Simulation summary

| compound | symmetry | system | method | D(E) averaged from about 0.4 eV below to about 0.4 eV above EF [states/eV per atom] |
|---|---|---|---|---|
| triclinic Sr3Zn8Ga3 | P-1 | neutral strontium vacancy (next to 4 Ga and 12 Zn), periodic cell with 28 atoms | DFT-r2SCAN | 0.346 |
| hexagonal CaPd4Al6 | P-6m2 | - | DFT-HSE06 | 0.287 |
| trigonal ordered Ta0.75Nb0.25W2 | P3m1 | substitutional manganese impurity at the tantalum site (next to 3 Nb and 5 W), 1 in every 12 substituted | DFT-PBEsol | 0.473 |
| CuAl2-type AgIn2 | - | substitutional cadmium impurity at the silver site, 1 in every 8 substituted | r2SCAN+D3(BJ) | 0.359 |